KLiNd2Mo4O16 (C2/c) / DFT-HSE06 (remark: 4f levels left out) / calculated band gap: 4.8 eV
Ca2Zn2In (C2/m) / DFT-r2SCAN / absorptive part of the interband relative permittivity at 3 eV: 7.9 / absorptive part of the interband relative permittivity at 5 eV: 4.6
Sr3Ca (Pm-3m) / DFT-r2SCAN / plasma energy: 3.18 eV / vF,rms: 5.20 ×10⁵ m/s / ρλ: 26.9 ×10⁻¹⁶ Ω m² / spin polarization of the current: 5 %
GdRhI (P-3m1) / r²SCAN+rVV10 / average Bader charge of Gd: 1.69 e / average Bader charge of Rh: -1.02 e / average Bader charge of I: -0.67 e
LaPtTl (P-62m) / DFT-r2SCAN / formation energy per atom: -0.9 eV/atom
K3Ce2PaS6 (C2/m) / r²SCAN+rVV10 / average Bader charge of K: 0.80 e / average Bader charge of Ce: 1.80 e / average Bader charge of Pa: 2.14 e / average Bader charge of S: -1.36 e
Y4Ni3In16 (P4/mmm) / DFT-r2SCAN / mean Y Bader volume: 17.3 Å^3 / mean Ni Bader volume: 16.0 Å^3 / mean In Bader volume: 25.0 Å^3
AcMgGeBr (R-3m) / r²SCAN+rVV10 / m* of holes parallel to the (001) plane: 1.7 m₀ / mh* (∥ c): 20 m₀
La2MoO5 (P4/m) / r²SCAN+U / B/G: 2.61 / speed of sound (longitudinal): 5.66 km s⁻¹ / S-wave velocity VS: 2.85 km s⁻¹ / average sound speed v_avg: 3.19 km s⁻¹ / Debye temperature θD: 383 K / minimum lattice thermal conductivity κ_min: 1.0 W/m-K
KMnO2 (P21/m) / DFT-HSE06 / calculated direct band gap: 3.92 eV
CsNa2PuF6 (R3) / DFT-r2SCAN / distance to the convex hull: 66 meV per atom / cohesive energy of the solid: 4.51 eV/atom / crystallographic density Dx: 5.14 g/cm³ / DFT+SOC formation energy: -3.368 eV/atom
SrIr2Zn2B (P4/mmm) / DFT-r2SCAN / Ir–B nearest-neighbor distance: 2.07 angstrom / Zn–Zn nearest-neighbor distance: 2.59 angstrom / Sr–B nearest-neighbor distance: 2.89 angstrom